DFT results

crystal; system; functional; remark; log10 of the equilibrium fractional coverage of the molecular (non-dissociated) precursor state at 250 °C, ignoring its reactions
non-crystalline HfO₂ with 6.7 surface OH groups per square nanometer; "tetrakis(dimethylamido)hafnium adsorbed on a full inhibitor layer of aniline (bound by aniline + OH* → C6H6N* + H2O; 4.2 per nm²), less one molecule per cell,, 1.19 nm² cell, gas at 10 Pa"; transition-state theory on ωB97M-V//r2SCAN+rVV10; "not checked against measurements; one patch of a glass that a learned potential made; with estimated vibrations"; -5.5
hydroxylated m-ZrO₂(-111), bridging OH coverage 4.5 nm⁻²; "tetrakis(dimethylamido)zirconium adsorbed on a full inhibitor layer of bis(dimethylamino)dimethylsilane (bound by SiMe2(NMe2)2 + H* → SiC4H12N* + C2H7N; 2.3 per nm²), less one molecule per cell,, 1.33 nm² cell, gas at 10 Pa"; transition-state theory on ωB97M-V//r2SCAN+rVV10; "not checked against measurements; with estimated vibrations"; -0.1
amorphous SiO2 with 4.1 OH per nm²; pyridine adsorbed, 1.45 nm² cell, gas at 10 Pa; transition-state theory on optB88-vdW//r2SCAN+rVV10; "not checked against measurements; one patch of a glass that a learned potential made; the slab has a lower form"; -0.6
clean C54-TiSi₂(001); bis(acetylacetonato)dioxomolybdenum adsorbed, 1.57 nm² cell, gas at 10 Pa; transition-state theory on rev-vdW-DF2//r2SCAN+rVV10; "not checked against measurements; includes a rearrangement of the surface; the slab has a lower form"; 0.0
amorphous Al2O3 with 7.2 OH per nm²; "HfCl4 adsorbed on a full inhibitor layer of ethanol (bound by EtOH + OH* → C2H5O* + H2O; 5.4 per nm²), less one molecule per cell,, 1.11 nm² cell, gas at 10 Pa"; transition-state theory on ωB97M-V//r2SCAN+rVV10; "not checked against measurements; one patch of a glass that a learned potential made; the slab has a lower form; with estimated vibrations"; 0.0
Ru (0001), bare; tetrakis(dimethylamido)molybdenum adsorbed, 1.01 nm² cell, gas at 10 Pa; transition-state theory on rev-vdW-DF2//r2SCAN+rVV10; "this method missed its lab check on desorption; crowded by its periodic images"; 0.0
bare tetragonal W2N(001), of the β-Mo2N type; RuO4 adsorbed, 1.46 nm² cell, gas at 10 Pa; transition-state theory on optB88-vdW//r2SCAN+rVV10; "not checked against measurements; its electronic state is in doubt; the slab has a lower form"; 0.0
bare Mo(110); "H2O adsorbed on a full inhibitor layer of 3-hexyne (bound by hexyne → C6H9* + ½ H2; 3.3 per nm²), 1.54 nm² cell, gas at 10 Pa"; transition-state theory on optB88-vdW//r2SCAN+rVV10; r2SCAN+rVV10 missed its lab check on layers' densities and losses; -8.7
(110) face of tungsten with a half monolayer of atomic oxygen adsorbed in threefold hollow positions (2×1 periodicity); HfCl4 adsorbed, 1.13 nm² cell, gas at 10 Pa; transition-state theory on optB88-vdW//r2SCAN+rVV10; not checked against measurements; 0.0
Cu2O(100) with 5.6 bridging OH per nm² (a model of copper's native oxide); "tricarbonyl(trimethylenemethane)ruthenium adsorbed on a full inhibitor layer of butylphosphonic acid (bound by BuPO3H2 + OH* → PC4H10O3* + H2O; 5.6 per nm²), 1.43 nm² cell, gas at 10 Pa"; transition-state theory on optB88-vdW//r2SCAN+rVV10; "not checked against measurements; with estimated vibrations"; -9.7
bare TiN(100); MoCl5 adsorbed, 1.16 nm² cell, gas at 10 Pa; transition-state theory on optB88-vdW//r2SCAN+rVV10; not checked against measurements; 0.0
amorphous Si₃N₄ film surface with NH₂ and NH site densities of 4.3 and 4.3 nm⁻², respectively; GeCl4 adsorbed, 1.16 nm² cell, gas at 10 Pa; transition-state theory on HSE06-D3(BJ)//r2SCAN+rVV10; "not checked against measurements; includes a surface proton's move; one patch of a glass that a learned potential made; the slab has a lower form"; -1.2
clean (010) surface of orthorhombic NiSi (Pnma, b < a and b < c); "tricarbonyl(trimethylenemethane)ruthenium adsorbed on a full inhibitor layer of (dimethylamino)trimethylsilane (bound by SiMe3(NMe2) → SiC5H14N* + ½ H2; 0.9 per nm²), 1.13 nm² cell, gas at 10 Pa"; transition-state theory on rev-vdW-DF2//r2SCAN+rVV10; "not checked against measurements; the slab has a lower form; with estimated vibrations"; -7.7
Si(100)-(2×1), with one H on each dimer atom; SiH2I2 adsorbed, 1.18 nm² cell, gas at 10 Pa; transition-state theory on r2SCAN+rVV10; not checked against measurements; -10.3
non-crystalline InGaZnO₄ with 6.9 surface OH groups per square nanometer; "tetrakis(dimethylamido)hafnium adsorbed on a full inhibitor layer of butanethiol (bound by BuSH + OH* → C4H9S* + H2O; 5.2 per nm²), less one molecule per cell,, 1.16 nm² cell, gas at 10 Pa"; transition-state theory on rev-vdW-DF2//r2SCAN+rVV10; "not checked against measurements; one patch of a glass that a learned potential made; the slab has a lower form; with estimated vibrations"; -11.4
amorphous MoO3 with 4.1 OH per nm² (a model of molybdenum's native oxide); HfI4 adsorbed, 1.46 nm² cell, gas at 10 Pa; transition-state theory on optB88-vdW//r2SCAN+rVV10; "not checked against measurements; includes a rearrangement of the surface; one patch of a glass that a learned potential made"; -0.7
non-crystalline TiO₂ with 4.1 surface OH groups per square nanometer; "HfCl4 adsorbed on a full inhibitor layer of ethanol (bound by EtOH + OH* → C2H5O* + H2O; 4.1 per nm²), 1.46 nm² cell, gas at 10 Pa"; transition-state theory on rev-vdW-DF2//r2SCAN+rVV10; "not checked against measurements; one patch of a glass that a learned potential made; with estimated vibrations"; -0.6
Cu (111), bare; isopropanol adsorbed, 0.88 nm² cell, gas at 10 Pa; transition-state theory on rev-vdW-DF2//r2SCAN+rVV10; this method missed its lab check on desorption; -7.6
Pt (111), bare; H2 adsorbed, 1.07 nm² cell, gas at 10 Pa; transition-state theory on optB88-vdW//r2SCAN+rVV10; "not checked against measurements; its electronic state is in doubt"; -6.0
AlN(0001) with 3/4 ML NH₂ and 1/4 ML NH₃ on the top-layer Al atoms; tetrakis(dimethylamido)hafnium adsorbed, 1.00 nm² cell, gas at 10 Pa; transition-state theory on optB88-vdW//r2SCAN+rVV10; "not checked against measurements; the polar slab has an unscreened field"; -7.4
disordered RuO2 layer on Ru(0001), with 3.8 OH per nm² (a model of ruthenium's native oxide); "bis(ethylcyclopentadienyl)ruthenium adsorbed on a full inhibitor layer of (dimethylamino)trimethylsilane (bound by SiMe3(NMe2) + H* → SiC3H9* + C2H7N; 2.5 per nm²), less one molecule per cell,, 1.57 nm² cell, gas at 10 Pa"; transition-state theory on optB88-vdW//r2SCAN+rVV10; "not checked against measurements; its electronic state is in doubt; one patch of a glass that a learned potential made; with estimated vibrations"; -4.7
wurtzite CoO(0001) with 5.7 bridging OH per nm² (a model of cobalt's native oxide); "bis(ethylcyclopentadienyl)ruthenium adsorbed on a full inhibitor layer of acetic acid (bound by AcOH + OH* → C2H3O2* + H2O; 5.7 per nm²), less one molecule per cell,, 1.40 nm² cell, gas at 10 Pa"; transition-state theory on rev-vdW-DF2//r2SCAN+rVV10; "not checked against measurements; this method nearly closes the oxide's gap; with estimated vibrations"; -8.9